Computed values

Formula; Theory; Remark; Binding energy (> 0 is attractive) for neutral defects [eV]
zinc substituted on the Sn sublattice and paired with a neighbouring S vacancy in free-standing 1T-SnS2 monolayer; rev-vdW-DF2; not checked against measurements; 1.68
adjacent Nb_Mo–O_Se complex in free-standing monolayer 2H-MoSe2; rev-vdW-DF2; not checked against measurements; 0.25